{"compound": "trigonal Sc3N2", "space_group": "P-3m1", "method": "r2SCAN", "Fermi-level DOS projected onto Sc 3d orbitals (per eV per Sc atom)": 0.50, "Fermi-level DOS projected onto N 2p orbitals (per eV per N atom)": 0.026}
{"compound": "tetragonal La4Zn3Bi8", "space_group": "I-42m", "method": "r2SCAN+rVV10", "ε1 at 633 nm": 7.6, "ε″(633 nm)": 22}
{"compound": "FePd3", "space_group": "R-3m", "method": "r2SCAN", "Fermi-level DOS projected onto Fe 3d orbitals (per eV per Fe atom)": 0.91, "Fermi-level DOS projected onto Pd 4d orbitals (per eV per Pd atom)": 0.51}
{"compound": "monoclinic CsCuScTe3", "space_group": "P2_1/m", "method": "r2SCAN+rVV10", "DOS at EF with SOC [per eV per atom]": 0.36}